Calculated properties

Formula & Space group & System & Functional & Remark & Result \\
\hline
BaNi2Si & Pmmn & dilute C solute on Si's site & r2SCAN & - & solution energy at the solubility limit 2.02 eV; volume change -9.7 Å³ per solute atom \\
antiperovskite Ba3OSn & - & dilute Al dopant & r2SCAN+rVV10 & it replaces Sn & solution energy at the solubility limit 0.25 eV; volume change 1.3 Å³ per solute atom; vacancy–solute binding energy at the most strongly binding neighbor site 0.17 eV \\
Mn6ScSn6 & P6/mmm & dilute Se dopant & r2SCAN & it replaces Sn & solution energy at the solubility limit 1.55 eV; volume change 4.0 Å³ per solute atom \\
MnB & Cmcm & dilute Ga solute & r2SCAN & it replaces Mn & solution energy at the solubility limit 1.78 eV; volume change 2.6 Å³ per solute atom \\
ZrPtSi & Pnma & dilute Cu solute & r2SCAN & it replaces Pt & solution energy at the solubility limit 0.17 eV; volume change -2.1 Å³ per solute atom \\
CaLa2Mg3 & P4/mmm & dilute Nb solute & r2SCAN & it replaces Mg & solution energy at the solubility limit 1.18 eV; volume change -7.4 Å³ per solute atom; solute magnetic moment 2.1 μB \\
NiPRh & P4/nmm & dilute Al dopant & r2SCAN & it replaces P & solution energy at the solubility limit 0.65 eV; volume change 2.6 Å³ per solute atom \\
Rh3ScSi7 & R-3c & dilute Ga dopant & r2SCAN & it replaces Si & solution energy at the solubility limit -0.23 eV; volume change 2.1 Å³ per solute atom \\
CsCl-type RuSi & - & dilute Sb dopant & r2SCAN & it replaces Si & solution energy at the solubility limit 2.17 eV; volume change 10.3 Å³ per solute atom \\
C5Ca4Ni3 & C2/m & dilute Cu dopant & r2SCAN & it replaces Ni & solution energy at the solubility limit 0.34 eV; volume change 2.8 Å³ per solute atom \\
orthorhombic Ni2Si & - & dilute As dopant & r2SCAN & it replaces Si & solution energy at the solubility limit 0.54 eV; volume change 3.6 Å³ per solute atom \\
InPtSr & Pnma & dilute S dopant & r2SCAN & it replaces Pt & solution energy at the solubility limit 2.01 eV; volume change 7.5 Å³ per solute atom \\
B20 CoSi & P213 & dilute B solute on Si's site & r2SCAN & - & solution energy at the solubility limit 1.24 eV; volume change -4.5 Å³ per solute atom \\
AlB2-type B2Y & - & dilute Si dopant & r2SCAN & it replaces B & solution energy at the solubility limit 0.98 eV; volume change 9.1 Å³ per solute atom; vacancy–solute binding energy at the most strongly binding neighbor site -0.13 eV \\
N2TiZr & P4/mmm & dilute P dopant & r2SCAN & it replaces N & solution energy at the solubility limit 2.18 eV; volume change 11.8 Å³ per solute atom \\
Fe9LaSi4 & I4/mcm & dilute B_Si & r2SCAN & - & solution energy at the solubility limit 1.67 eV; volume change -7.6 Å³ per solute atom; solute magnetic moment -0.2 μB \\
Se4V5 & C2/m & dilute Sn dopant & r2SCAN & it replaces Se & solution energy at the solubility limit 1.22 eV; volume change 4.4 Å³ per solute atom; solute magnetic moment 0.1 μB \\
Ti7SiN8 & Fm-3m & dilute Ba solute & r2SCAN & it replaces Ti & solution energy at the solubility limit 4.68 eV; volume change 16.8 Å³ per solute atom \\
rutile-type IrO2 & - & dilute Sc_Ir & r2SCAN & - & solution energy at the solubility limit 0.65 eV; volume change 3.5 Å³ per solute atom \\
Ni3Sn4 & C2/m & dilute Te solute & r2SCAN & it replaces Sn & solution energy at the solubility limit 0.72 eV; volume change 2.7 Å³ per solute atom \\
BCo2 & I4/mcm & dilute Pt dopant & r2SCAN & it replaces Co & solution energy at the solubility limit 1.13 eV; volume change 6.4 Å³ per solute atom; solute magnetic moment 0.2 μB \\
CHf2 & Fd-3m & dilute O_C & r2SCAN & - & solution energy at the solubility limit 0.78 eV; volume change -2.8 Å³ per solute atom \\
BaNb7O9 & P4/mmm & dilute Ir dopant & r2SCAN & it replaces O & solution energy at the solubility limit 4.77 eV; volume change 9.9 Å³ per solute atom \\
Bi2Ti & Fddd & dilute Si dopant & r2SCAN & it replaces Bi & solution energy at the solubility limit 2.18 eV; volume change -12.2 Å³ per solute atom \\